Calculated properties

Crystal; System; Method; Remark; d_min(Cl_ads-Ir_surf) [Å]
SiMeCl3 adsorbed on Ir(111), with a quarter layer of O in fcc hollows (2×2); coverage 0.98 per nm², intact; rev-vdW-DF2; at best metastable, as a reacted form is lower in r2SCAN+rVV10; 2.68